Calculated properties

| formula | system | method | remark | result |
|---|---|---|---|---|
| amorphous phase of In-Ga-Zn-O with 2:3:1 cation stoichiometry | O atom (bonded to 2 In, 1 Ga and 1 Zn at 1.89 to 2.24 Å), quenched structure 4, no defects | LAK on r²SCAN geometries | such values missed their lab check; a learned potential made the glass | ¹⁷O C_Q 2.79 MHz |
| amorphous phase of In-Ga-Zn-O with 1:4:1 cation stoichiometry | O atom (bonded to 3 Ga; to 4 Ga without the defect; 3.64 Å from the defect) at an O vacancy (charge +2; the missing O was bonded to 2 Ga and 1 Zn; nearest metals Ga at 1.6 Å, Ga at 2.4 Å, Zn at 2.7 Å, Ga at 3.0 Å and Ga at 3.5 Å) | HSE06 on r²SCAN geometries | such values missed their lab check; a learned potential made the glass; includes a lasting rearrangement of the glass | ¹⁷O C_Q 6.25 MHz |
| amorphous In-Ga-Zn oxide (In:Ga:Zn = 1:1:4) | O atom (bonded to 1 Ga and 2 Zn; 3.16 Å from the defect) at an O vacancy (charge +2; the missing O was bonded to 2 In and 2 Zn; nearest metals Zn at 2.2 Å, Zn at 2.2 Å, Ga at 2.7 Å, In at 2.8 Å and In at 2.9 Å) | HSE06 on r²SCAN geometries | such values missed their lab check; a learned potential made the glass | ¹⁷O C_Q 5.46 MHz |
| amorphous Ga-Zn oxide (Ga:Zn = 5:1) | O atom (neighbours Ga at 1.89 Å (which has 4 O), Ga at 1.93 Å (4 O), Ga at 2.07 Å (4 O); 3.15 Å from the defect) at an O vacancy (charge +2; the missing O was bonded to 2 Ga and 2 Zn; nearest metals Ga at 2.2 Å, Ga at 2.4 Å, Zn at 2.5 Å, Zn at 2.8 Å and Ga at 3.4 Å) | r2SCAN | such values missed their lab check; a learned potential made the glass | ¹⁷O C_Q 6.08 MHz; EFG asymmetry parameter η 0.45 |
| amorphous oxide of In and Ga in the atomic ratio 3:1 | O atom (bonded to 3 Ga; to 4 Ga without the defect; 3.56 Å from the defect) at interstitial H (charge +1; as a hydroxyl; nearest metals Ga at 2.4 Å, In at 2.6 Å, In at 2.7 Å, In at 2.8 Å and In at 3.1 Å) | r2SCAN | such values missed their lab check; a learned potential made the glass | ¹⁷O C_Q 3.48 MHz; EFG asymmetry parameter η 0.71 |
| amorphous oxide of In and Ga in the atomic ratio 1:5 | O atom (bonded to 1 In and 2 Ga; 2.94 Å from the defect) at an O vacancy (charge +2; the missing O was bonded to 1 In and 2 Ga; nearest metals Ga at 2.2 Å, Ga at 2.4 Å, Ga at 2.8 Å, Ga at 2.8 Å and In at 2.9 Å) | LAK on r²SCAN geometries | such values missed their lab check; a learned potential made the glass | ¹⁷O C_Q 6.65 MHz |
| amorphous InGaZnO4 (cooled at 270 K/ps) | O atom (bonded to 2 In and 1 Zn; to 2 In and 1 Ga without the defect; 2.59 Å from the defect) at an O vacancy with one H 4.0 Å away (charge -1; as H on metal; the missing O was bonded to 2 In and 1 Ga; the metals nearest to the vacant site are Zn at 1.7 Å, In at 2.0 Å, In at 2.5 Å, Zn at 3.0 Å and Ga at 3.5 Å) | LAK on r²SCAN geometries | such values missed their lab check; a learned potential made the glass; it may ionize in a larger cell; metals trap two of the electrons, and in HSE06 such forms are almost never as stable as charge +1; the sign means little, as η is near 1 | ¹⁷O C_Q -2.09 MHz |
| Ga2O3 with an amorphous structure | O atom (bonded to 3 Ga; 3.68 Å from the defect) at interstitial H (charge -1; as H on metal; nearest metals Ga at 1.6 Å, Ga at 2.5 Å, Ga at 3.0 Å, Ga at 3.2 Å and Ga at 3.3 Å) | r2SCAN | such values missed their lab check; a learned potential made the glass; usually not the lowest form at this charge; includes a lasting rearrangement of the glass | ¹⁷O C_Q 4.14 MHz; EFG asymmetry parameter η 0.22 |